DFT-r2SCAN run on gallium tantalate in #30, neutral Ga_{Ta}, 24-atom simulation cell finished: total magnetic moment per cell = 2 μ_B, maximum local spin moment = 0.711 μ_B
DFT-r2SCAN run on Sr2NiCuSb2 in #187 finished: cell length a = 4.406 Å, length of lattice vector c = 9.191 Å
HISS run on Nb4NiPt in #99 finished: computed band gap = 0.00 eV
r2SCAN+SOC run on Pd5HgSe in #123, neutral Pd_{i}, 28-atom supercell, referenced to the pure elements finished: energy of formation = 1.34 eV
DFT-r2SCAN run on Cs2GeBrCl4I in #107 finished: electron band mass = 0.51 m₀
DFT-HSE06 run on Sr3Pd2Sn3 (010) surface in #12, t_film = 11.7 Å finished: computed band gap = 0.00 eV
DFT-r2SCAN run on Ti4W4C5 in #160, Zr_{Ti} (3-fold site), sublattice concentration 1/8 finished: mean density of states in a window of roughly ±0.4 eV centred on E_F = 0.445 states/eV per atom
DFT-r2SCAN run on CoSb2O3Br2, S_{O} (site 2 of 2) in a sheet, sublattice concentration 1/12 (remark: not the ground state; doubtful) finished: E_vac − E_CBM = 4.16 eV